Calculated properties

BEEF-vdW predicts that Co2 Ni3 [C2/c] has a DOS within ~0.2 eV of EF of 1.164 states/eV per atom, a spin polarization near the Fermi level of -72.20 % and a highest spin moment of any atom of 1.704 Bohr magnetons.